DFT results

Q: What does AMSET without the carriers' screening of phonons (r2SCAN's bands fitted to HSE06's, with spin-orbit coupling) give for Ag2ZnTiTe4 (space group I-42m, no. 121) (temperature: 600, bands: hse06, carriers: holes, doping: 19)?
A: The hole mobility at 600 K (AMSET) is 15 cm²/Vs, the μ_h (AMSET, 600 K, second-best axis) is 22 cm²/Vs, the relative contribution of polar optical phonons to hole scattering in the pure crystal at 600 K is 92 %, the 1/τ_POP (holes, pure crystal, 600 K) is 124.3 per ps, the hole drift mobility μ computed using AMSET at a carrier density of 10¹⁹ cm⁻³ and 600 K is 13 cm²/Vs and the AMSET-predicted p-type electrical conductivity at a carrier density of 10¹⁹ cm⁻³ and T = 600 K is 21 S/cm.